DFT results

With optB88-vdW//rev-vdW-DF2, we obtain for the reaction cyclo[C(C(CH2)2)CH(O)CHC(C)CHCH]* → cyclo[C(C(CH)(CH2))CH(O)CHC(C)CHCH]* + H* on Ru(0001) (remark: not checked against measurements) a reaction energy with each species adsorbed separately of 0.35 eV.